First-principles data

compound & space group & theory & result \\
\hline
Ba6N3HCl2 & P-3m1 & r²SCAN+rVV10 shifted to the HSE06 gap & calculated E_onset − E_g 0.36 eV; direct absorption edge (α = 10 μm⁻¹) 2.86 eV; α_dir(589 nm) 0.21 per μm; ideal solar cell efficiency for a 0.5 μm thick absorber with direct absorption only 14.9 % \\
CuAg2Au5 & I4/mmm & r2SCAN & Fermi-level DOS including spin-orbit effects 0.26 per eV per atom \\
Ca3Cu8Zn & R3m & r2SCAN & interband part of Im ε(ω) at a photon energy of 3 eV 8.3; interband part of Im ε(ω) at a photon energy of 5 eV 5.0 \\
AgCuNi2F8 & Cmmm & r²SCAN+U & formation energy -1.9 eV per atom \\
LiBa2Cu3Sb4 & P-4m2 & r2SCAN & average interband ε₂ between 800 and 2500 nm 11 \\
La5Si2Bi2 & Cmce & r²SCAN+rVV10 & Si–Si nearest-neighbor distance 2.54 Å; minimum lanthanum–silicon bond distance d_min 3.19 Å; minimum lanthanum–bismuth bond distance d_min 3.33 Å \\
CrCo2Ni & P4/mmm & r2SCAN & Cr 3d orbital occupancy per atom 5.0; mean energy of the filled chromium 3d states measured from the Fermi level -2.88 eV; Co 3d orbital occupancy per atom 7.8; mean energy of the filled cobalt 3d states measured from the Fermi level -2.75 eV; Ni 3d orbital occupancy per atom 8.8; mean energy of the filled nickel 3d states measured from the Fermi level -2.51 eV \\
YMnPt6 & P4/mmm & r2SCAN & d ln M/d ln V 0.48; bulk modulus 202 GPa \\
YIrH6 & R-3m & r2SCAN & cohesive energy with SOC 3.59 eV per atom \\
MnSn2S4 & Imma & r2SCAN & minimum manganese–sulfur bond distance d_min 2.49 Å; minimum tin–sulfur bond distance d_min 2.60 Å \\
Sc2CuGe2 & P4/mbm & r2SCAN & mean atomic volume 17 Å3/atom \\
TaWSi4 & C2/m & r2SCAN & Ta 5d orbital occupancy per atom 4.5; mean energy of the filled tantalum 5d states measured from the Fermi level -2.84 eV; W 5d orbital occupancy per atom 5.4; mean energy of the filled tungsten 5d states measured from the Fermi level -3.03 eV; Si 3p orbital occupancy per atom 2.7; mean energy of the filled silicon 3p states measured from the Fermi level -4.44 eV \\